{"formula": "extra Mg atom in porous organosilicate dielectric (SiCOH) with 2 CH3 : 3 Si", "case": "total cell charge 0, mean over cells of the lowest-energy site", "xc": "r²SCAN", "remark": "the glass is a bond-switching model", "Bader partial charge of magnesium [e]": 1.69, "total spin moment of the cell [Bohr magnetons]": 0}
{"formula": "Ta", "sg": "#229", "case": "Mg substituting for Ta at the (112) coherent twin boundary, after a lateral shift from the ideal structure", "xc": "r²SCAN", "Bader charge on Mg at the site closest to the fault plane [e]": 1.53, "distance between magnesium and its closest atom, for Mg on the site nearest the fault plane [Å]": 2.893, "Q_Bader(Mg), far from the fault [e]": 1.53, "d_NN(Mg) far from the fault [Å]": 2.924, "relaxation volume at a bulk-like site far from the fault plane [Å3]": 1.4}
{"formula": "CoSi2", "sg": "#225", "case": "vacancy-assisted Mg migration, substituting for Si, as a complex with a vacant Si site", "xc": "r²SCAN", "QTAIM charge of Mg in the ground-state configuration [e]": 1.58, "local magnetic moment on Mg in the most stable configuration [Bohr magnetons]": 0.0, "relaxation volume in the lowest-energy state [Å3]": -2.0, "shortest Mg-Co distance in the lowest-energy state [Å]": 2.45, "shortest Mg-Si distance in the lowest-energy state [Å]": 2.61}
{"formula": "ZnSe", "sg": "#216", "case": "Mg substituting for Zn at an intrinsic stacking fault (ISF) on (111), charge state 0", "xc": "r²SCAN", "Bader charge on Mg at the site closest to the fault plane [e]": 1.65, "distance between magnesium and its closest atom, for Mg on the site nearest the fault plane [Å]": 2.544, "Q_Bader(Mg), far from the fault [e]": 1.64, "d_NN(Mg) far from the fault [Å]": 2.54, "relaxation volume at a bulk-like site far from the fault plane [Å3]": 6.8}
{"formula": "clean MgO(100) slab", "case": "surface Mg atom (bonded to 5 O, and to N of the adsorbate; 0.1 Å above the adsorbate-free surface's top heavy atom; one of 2 alike) beside intact adsorbed N2H4, θ = 0.71 nm⁻²", "xc": "r2SCAN on r2SCAN+rVV10 geometries", "net Bader charge of the magnesium atom in the ground state [e]": 1.68, "final-state partial charge on Mg from Bader analysis, including the charge of the core hole [e]": 2.27}
{"formula": "BN", "sg": "#216", "case": "Mg substituting for B at the (111) coherent twin boundary, rotation twin, q = -1", "xc": "r²SCAN", "Bader charge on Mg at the site closest to the fault plane [e]": 1.67, "distance between magnesium and its closest atom, for Mg on the site nearest the fault plane [Å]": 1.823, "Q_Bader(Mg), far from the fault [e]": 1.67, "d_NN(Mg) far from the fault [Å]": 1.82}
{"formula": "single Mg interstitial in bond-switching amorphous SiO2 of ordinary density", "case": "total cell charge +1, mean over cells of the lowest-energy site", "xc": "r²SCAN", "remark": "the glass is a bond-switching model", "Bader partial charge of magnesium [e]": 1.14, "total spin moment of the cell [Bohr magnetons]": 1}
{"formula": "one Mg interstitial in carbon-doped oxide (SiCOH) with one in four bridges being CH2", "case": "total cell charge +2, mean over cells of the lowest-energy site", "xc": "r²SCAN", "remark": "the glass is a bond-switching model", "Bader partial charge of magnesium [e]": 1.78, "total spin moment of the cell [Bohr magnetons]": 0}
{"formula": "one magnesium atom on an unsupported, defect-free monolayer of 1T-HfS2", "case": "at its adsorption site", "xc": "r2SCAN+rVV10", "Bader partial charge of magnesium [e]": 1.68, "nearest-neighbour Mg–S distance [Å]": 2.34}
{"formula": "Al3Sc", "sg": "#221", "case": "vacancy-assisted Mg migration, substituting for Al, as a complex with a vacant Al site", "xc": "r²SCAN", "q_Bader(Mg) at the transition state [e]": 1.41, "m_Mg at the TS [Bohr magnetons]": 0.0, "transition-state relaxation volume [Å3]": 8.5, "d_min(Mg-Al) at the TS [Å]": 2.87, "d_min(Mg-Sc) at the TS [Å]": 2.94}
{"formula": "single Mg atom on free-standing ML h-BN with an B-rich 5-7 tilt grain boundary (B-B bonds, misorientation 21.8°)", "case": "at its adsorption site for approach from above", "xc": "r2SCAN+rVV10", "Bader partial charge of magnesium [e]": 0.26, "Hirshfeld magnetic moment of Mg [Bohr magnetons]": 0.00, "total spin moment of the cell [Bohr magnetons]": 0, "nearest-neighbour Mg–B distance [Å]": 2.92}
{"formula": "W", "sg": "#229", "case": "Mg substituting for W at the (112) coherent twin boundary", "xc": "r²SCAN", "Bader charge on Mg at the site closest to the fault plane [e]": 1.59, "distance between magnesium and its closest atom, for Mg on the site nearest the fault plane [Å]": 2.783, "Q_Bader(Mg), far from the fault [e]": 1.59, "d_NN(Mg) far from the fault [Å]": 2.786, "relaxation volume at a bulk-like site far from the fault plane [Å3]": 0.4}
{"formula": "wurtzite GaN", "sg": "P63mc", "case": "Mg on Ga's site next to O on N's site, charge 0, atom: Mg with 3 N at 2.01 to 2.03 Å and 1 O at 2.05 Å, part of the defect", "xc": "r²SCAN", "net Bader charge on Mg in the ground state [e]": 1.63}
{"formula": "Mo", "sg": "#229", "case": "Mg substituting for Mo at the (112) coherent twin boundary", "xc": "r²SCAN", "Bader charge on Mg at the site closest to the fault plane [e]": 1.56, "distance between magnesium and its closest atom, for Mg on the site nearest the fault plane [Å]": 2.778, "Q_Bader(Mg), far from the fault [e]": 1.56, "d_NN(Mg) far from the fault [Å]": 2.776, "relaxation volume at a bulk-like site far from the fault plane [Å3]": 0.8}